Within transition-state theory on HSE06-D3(BJ)//r2SCAN+rVV10 with a ωB97M-V cluster correction, the etch step (*Si)(*SiF)2SiF + HF(g) → (*Si)(*SiF)SiF2 + *SiHF (HF breaking the Si-Si chain bond) on Si(110), with one F on each top Si atom (1.25 nm² cell) (remark: r2SCAN+rVV10 missed its lab check on barriers) is found to have a base-10 logarithm of the reaction rate in s⁻¹ per unoccupied site, starting from the gaseous reactant at 1 Torr and 25 °C of -28.8, a base-10 logarithm of the reaction rate in s⁻¹ per unoccupied site, starting from the gaseous reactant at 1 Torr and 250 °C of -15.2, a base-10 logarithm of the reaction rate in s⁻¹ per unoccupied site, starting from the gaseous reactant at 1 Torr and 600 °C of -7.8, a log10 of the rate constant in s⁻¹ for reaction from the adsorbed state at 25 °C of -23.1 and a log10 of the rate constant in s⁻¹ for reaction from the adsorbed state at 250 °C of -8.3. Within transition-state theory on r2SCAN+rVV10, the etch step (*O)3SiH + HF(g) → (*O)3SiF + H2(g) (HF replacing H) on OH-terminated SiO<sub>2</sub>(101) (α-cristobalite, single silanols, 4.9 OH nm⁻²) (1.63 nm² cell) (remark: this method missed its lab check on barriers) is found to have a base-10 logarithm of the reaction rate in s⁻¹ per unoccupied site, starting from the gaseous reactant at 1 Torr and 250 °C of -6.9, a base-10 logarithm of the reaction rate in s⁻¹ per unoccupied site, starting from the gaseous reactant at 1 Torr and 600 °C of -2.9, a log10 of the rate constant in s⁻¹ for reaction from the adsorbed state at 25 °C of -15.2, a log10 of the rate constant in s⁻¹ for reaction from the adsorbed state at 250 °C of -3.3 and a log10 of the rate constant in s⁻¹ for reaction from the adsorbed state at 600 °C of 3.1. The reaction H2(g) + Cl* → H* + HCl(g) (exchange with a surface group; the two bonds swap partners) at a surface Si atom on Cl-passivated Si(001)-(2×1) with one Ge atom immediately below the reaction site (2.36 nm² cell) was studied in transition-state theory on HSE06-D3(BJ)//r2SCAN+rVV10 (remark: not checked against measurements), where its log₁₀ of the rate of crossing the barrier from the gas, per free site, in s⁻¹, at p = 1 Torr and T = 400 °C equals -10.7, its log₁₀ of the rate of crossing the barrier from the gas, per free site, in s⁻¹, at p = 1 Torr and T = 600 °C equals -7.2, its log₁₀ of the rate of crossing the barrier from the gas, per free site, in s⁻¹, at p = 1 Torr and T = 800 °C equals -5.1 and its log₁₀ of the rate of crossing the barrier from the gas, per free site, in s⁻¹, at p = 1 Torr and T = 1000 °C equals -3.6.